Calculated properties

Compound, Space group, Method, Result
AgTaMoO6, P-31c, DFT-r2SCAN, Ag-site V_zz 1.37 ×10²¹ V/m²; asymmetry parameter of the electric field gradient at Ag 0.00; Ta-site V_zz 3.92 ×10²¹ V/m²; asymmetry parameter of the electric field gradient at Ta 0.00; magnitude of C_Q(Ta) 301 MHz; highest Ta NQR frequency 64.4 MHz
Sr3ScZr2As6, C2/m, r2SCAN+rVV10, V/N 24.9 Å3/atom
Fe2CoRh8, C2/m, DFT-r2SCAN, electronic DOS at the Fermi energy 0.99 per eV per atom
Ti5RhIr4, P4/mmm, DFT-r2SCAN, Ti 3d PDOS per atom integrated over occupied states 2.8; DOS-weighted average of E − E_F over occupied Ti 3d states -2.82 eV; Rh 4d PDOS per atom integrated over occupied states 8.3; DOS-weighted average of E − E_F over occupied Rh 4d states -3.37 eV; Ir 5d PDOS per atom integrated over occupied states 8.0; DOS-weighted average of E − E_F over occupied Ir 5d states -3.69 eV